First-principles data

crystal optics for second-harmonic generation (r²SCAN's bands, shifted to HSE06's gap) gives BFLi$_2$O$_2$ (space group Pmc2$_1$, #26) (wavelength: 1064) a walk-off of the best phase-matched direction at 1064 nm of 1.6 degrees, a birefringence at 1064 nm of 0.087 and a shortest phase-matched harmonic of 173 nm.

crystal optics for second-harmonic generation (r²SCAN+rVV10's bands, shifted to HSE06's gap) gives CrFLiO$_3$ (space group P6$_3$mc, #186) (wavelength: 1064) a walk-off of the best phase-matched direction at 1064 nm of 5.3 degrees, a birefringence at 1064 nm of 0.126 and a shortest phase-matched harmonic of 333 nm.